Simulation summary

Calculations on Rb₄Se₄Ti (space group P4̄2₁c) (ISPIN = 1) with PBE yield a density of 3.36 g/cm³ and a cohesive energy of the solid of 3.32 eV atom⁻¹. With r²SCAN, we obtain for CuPdO2 (space group Pmmm) a volume per atom of 12 Å³ per atom. With PBE, we obtain for HfNa₂O₃ (space group P6₃/mcm) a total magnetic moment per atom of 0.0 μB/atom. With r²SCANh, we obtain for AlAsTeZn (space group Pmn2₁) a formation energy per atom of -0.6 eV atom⁻¹.